Calculated properties

crystal  case  functional  remark  interlayer spacing between cation layers 1 and 2 (numbered from the surface, averaged over both faces) [Å]  interlayer spacing between cation layers 2 and 3 (numbered from the surface, averaged over both faces) [Å]  interlayer spacing between cation layers 3 and 4 (numbered from the surface, averaged over both faces) [Å]  interlayer spacing between cation layers 4 and 5 (numbered from the surface, averaged over both faces) [Å]
slab model of the tetragonal Hf0.5Zr0.5O2 (100) surface (P42/nmc, free-standing, 8 cation layers)  orientation given in the axes of a 3.6 × 3.6 × 5.2 Å cell, Hf planes alternating with Zr planes, both faces clean  r2SCAN+rVV10  not checked against measurements; it may have no barrier to the lower form; only metastable  1.514  1.948  1.744  1.831